DFT results

r2SCAN predicts that Sr<sub>2</sub>Zn<sub>2</sub>O<sub>2</sub>TeSe (#156) has an elastic constant (C11) of 107 GPa, an elastic constant (C12) of 47.3 GPa, an elastic constant (C13) of 32.1 GPa, an elastic constant (C33) of 80.6 GPa, an elastic constant (C44) of 27.2 GPa and an elastic constant (C14) of 1.5 GPa.
r2SCAN predicts that Sc<sub>3</sub>Au<sub>4</sub>Al<sub>7</sub> (#12) has an elastic constant (C44) of 72.5 GPa, an elastic constant (C55) of 44.5 GPa, an elastic constant (C66) of 53.2 GPa, an elastic constant (C15) of -1.7 GPa, an elastic constant (C25) of -6.4 GPa and an elastic constant (C35) of -2.3 GPa.
r2SCAN predicts that Ta3W (R-3m) has an elastic constant (C11) of 324 GPa, an elastic constant (C12) of 186 GPa, an elastic constant (C13) of 179 GPa, an elastic constant (C33) of 321 GPa, an elastic constant (C44) of 70.7 GPa and an elastic constant (C14) of 0.9 GPa.
r2SCAN gives Fe<sub>3</sub>Rh<sub>2</sub>Ir<sub>4</sub> (#12) an elastic constant (C11) of 459 GPa, an elastic constant (C12) of 199 GPa, an elastic constant (C13) of 128 GPa, an elastic constant (C22) of 391 GPa, an elastic constant (C23) of 221 GPa and an elastic constant (C33) of 436 GPa.
r2SCAN predicts that KCd13 (Fm-3c) has an elastic constant (C11) of 98.9 GPa, an elastic constant (C12) of 25.2 GPa and an elastic constant (C44) of 26.5 GPa.
r2SCAN predicts that PdP2 (C2/c) has an elastic constant (C11) of 144 GPa, an elastic constant (C12) of 71.9 GPa, an elastic constant (C13) of 105 GPa, an elastic constant (C22) of 321 GPa, an elastic constant (C23) of 87.0 GPa and an elastic constant (C33) of 221 GPa.
r2SCAN gives RhCu<sub>5</sub>Al<sub>6</sub> (#65) an elastic constant (C11) of 255 GPa, an elastic constant (C12) of 49.5 GPa, an elastic constant (C13) of 140 GPa, an elastic constant (C22) of 274 GPa, an elastic constant (C23) of 126 GPa and an elastic constant (C33) of 184 GPa.
r2SCAN gives RuS2 (Pnnm) an elastic constant (C44) of 83.6 GPa, an elastic constant (C55) of 146 GPa and an elastic constant (C66) of 132 GPa.
r2SCAN gives Sc<sub>2</sub>IrCu (#225) an elastic constant (C11) of 179 GPa, an elastic constant (C12) of 114 GPa and an elastic constant (C44) of 62.7 GPa.
r²SCAN+rVV10 gives Sr<sub>2</sub>CaP<sub>2</sub> (#36) an elastic constant (C44) of 24.6 GPa, an elastic constant (C55) of 29.3 GPa and an elastic constant (C66) of 26.1 GPa.
r2SCAN gives lacunar spinel AlMo<sub>4</sub>S<sub>8</sub> (#216) an elastic constant (C11) of 161 GPa, an elastic constant (C12) of 67.1 GPa and an elastic constant (C44) of 60.7 GPa.
r2SCAN gives Zr<sub>4</sub>Pd<sub>2</sub>In<sub>5</sub> (#10) an elastic constant (C44) of 54.9 GPa, an elastic constant (C55) of 49.9 GPa, an elastic constant (C66) of 62.3 GPa, an elastic constant (C15) of -5.4 GPa, an elastic constant (C25) of 4.2 GPa and an elastic constant (C35) of 0.8 GPa.
r2SCAN gives La4Cu3Zn (Pmm2) an elastic constant (C44) of 12.4 GPa, an elastic constant (C55) of 9.5 GPa and an elastic constant (C66) of 11.7 GPa.
r2SCAN gives Zr2NiP (P21/m) an elastic constant (C11) of 298 GPa, an elastic constant (C12) of 105 GPa, an elastic constant (C13) of 96.3 GPa, an elastic constant (C22) of 279 GPa, an elastic constant (C23) of 116 GPa and an elastic constant (C33) of 252 GPa.
r2SCAN gives Sr<sub>2</sub>AlSi<sub>2</sub> (#12) an elastic constant (C11) of 76.1 GPa, an elastic constant (C12) of 23.8 GPa, an elastic constant (C13) of 25.8 GPa, an elastic constant (C22) of 90.3 GPa, an elastic constant (C23) of 29.6 GPa and an elastic constant (C33) of 101 GPa.
r2SCAN predicts that Sc<sub>3</sub>Ir (#62) has an elastic constant (C44) of 34.0 GPa, an elastic constant (C55) of 35.1 GPa and an elastic constant (C66) of 44.6 GPa.
r²SCAN+rVV10 gives C3H11N6O3PS2 (P-1) an elastic constant (C45) of -4.0 GPa, an elastic constant (C46) of 1.0 GPa and an elastic constant (C56) of -1.3 GPa.
r2SCAN gives GaSnF<sub>5</sub> (#71) an elastic constant (C44) of 6.9 GPa, an elastic constant (C55) of 3.1 GPa and an elastic constant (C66) of 36.5 GPa.
r²SCAN+U gives BiCo<sub>2</sub>O<sub>6</sub> (#162) an elastic constant (C11) of 333 GPa, an elastic constant (C12) of 149 GPa, an elastic constant (C13) of 135 GPa, an elastic constant (C33) of 247 GPa, an elastic constant (C44) of 89.2 GPa and an elastic constant (C15) of 7.7 GPa.
r2SCAN gives Pd<sub>4</sub>AgZn<sub>5</sub> (#123) an elastic constant (C11) of 212 GPa, an elastic constant (C12) of 97.1 GPa, an elastic constant (C13) of 132 GPa, an elastic constant (C33) of 152 GPa, an elastic constant (C44) of 75.5 GPa and an elastic constant (C66) of 50.5 GPa.
r2SCAN predicts that InAlO3 (Pnma) has an elastic constant (C44) of 123 GPa, an elastic constant (C55) of 98.4 GPa and an elastic constant (C66) of 137 GPa.
r2SCAN predicts that CrRh6Zn5 (Cmmm) has an elastic constant (C44) of 117 GPa, an elastic constant (C55) of 115 GPa and an elastic constant (C66) of 52.2 GPa.
r2SCAN gives Ba3InAlSn2 (Imm2) an elastic constant (C44) of 16.7 GPa, an elastic constant (C55) of 15.9 GPa and an elastic constant (C66) of 28.1 GPa.
r²SCAN+rVV10 predicts that Ga<sub>2</sub>AlTe<sub>3</sub> (#12) has an elastic constant (C44) of 12.8 GPa, an elastic constant (C55) of 10.7 GPa, an elastic constant (C66) of 16.7 GPa, an elastic constant (C15) of 4.7 GPa, an elastic constant (C25) of 5.2 GPa and an elastic constant (C35) of 9.6 GPa.